Computed values

r²SCAN predicts that WZr15O9N16 (space group R3, #146) has an atomic volume of 12.7 Å³ per atom.

r2SCAN+rVV10 gives manganese gallium selenide (MnGa2Se4) (space group I-4, #82) a ΔH_f of -0.77 eV atom⁻¹.

r2SCANh predicts that nickel(III) oxide (Ni2O3) (space group R-3, #148) has a ΔH_f of -1.17 eV atom⁻¹. In experiments on Ni2O3 (phase not stated), the formation enthalpy is -489.5 kJ/mol.

r2SCAN+rVV10 predicts that indium hafnium sulfide (InHf3S6) (space group Cm, #8) has a shear modulus of 21 GPa and a modulus of elasticity of 51 GPa.

r²SCAN predicts that Sr4KP2I3 (space group R-3m, #166) has a shear modulus of 17 GPa and a modulus of elasticity of 43 GPa.

r²SCAN predicts that the (011) surface plane of tantalum niobium oxide (TaNb2O6) (space group P2_1/c, #14) has a surface formation energy of 1.41 J/m^2.

r²SCAN predicts that the (001) surface of Sc2AsP (space group P4/nmm) has a workfunction of 4.46 eV.

r²SCAN predicts that Mg6ZrO8 (space group Fm-3m) has a magnetization M of 0.00 μ_B/atom.

HSE predicts that La3ThW6O24 (space group P1) (no spin) has a ΔH_f of -2.68 eV atom⁻¹.

r²SCAN predicts that the (11-1) surface plane of lutetium oxycarbonate (Lu2O2(CO3)) (space group C2/c, #15) has a surface formation energy of 1.25 J/m^2.

r²SCAN gives the ordered Ta0.5Nb0.5N(11-20) surface (space group P-6, #174) a surface formation energy of 2.88 J/m^2.

r2SCAN+rVV10, without spin-orbit coupling, over all directions gives lutetium actinium sulfide (LuAcS3) (space group Pnma, #62) a CBM effective mass of 1.05 m0.

r²SCAN predicts that Mn8Ge (space group Cmcm) has a magnetization M of 0.00 μ_B/atom.

r2SCAN+rVV10 predicts that a neutral In vacancy in LiIn5Se4S4 (space group F-43m) (In-rich) has an E_form of 3.60 eV.

r2SCAN+rVV10 gives lithium praseodymium oxide (LiPrO2) (space group P2_1/c, #14) a CBM effective mass of 1.28 m0.

r²SCAN gives Ba3O8 (space group Pmmm, #47) a ΔH_f of -1.67 eV atom⁻¹.